## Mo$_{3}$WN$_{8}$ (space group P-6m2)
GGA-PBEsol results
hole conductivity effective mass (directional harmonic mean): 0.420 m_e
shear modulus (VRH average): 225.3 GPa
polycrystalline Young's modulus (Hill): 559.2 GPa
elastic stiffness constant C$_{11}$: 569.7 GPa
elastic stiffness constant C$_{12}$: 187.9 GPa
elastic stiffness constant C$_{13}$: 205.4 GPa